DFT results

- tetragonal Li₃ReO₄ (I4̄2m), at 5 GPa: HSEsol+SOC computed band gap E_g 1.8 eV
- orthorhombic Sn₂PbSiO₈ (Imm2), same cell size and shape as Sn₂GeSiO₈: mBEEF computed band gap E_g 2.1 eV